Simulation summary

Crystal & Space group & Theory & Average volume per atom [A^3/atom] \\
\hline
SiAs & Cmc21 & r2SCAN+rVV10 & 23.0 \\
YSc$_{5}$P$_{6}$ & C2/m, monoclinic & DFT (r2SCAN) & 19.5 \\
C$_{12}$H$_{22}$Cl$_{2}$CoN$_{2}$O$_{12}$ & P-1, triclinic & r2SCAN+U+rVV10 & 9.7 \\
Tl$_{2}$NpO$_{4}$ & I4/mmm, tetragonal & r2SCAN+U & 18.7 \\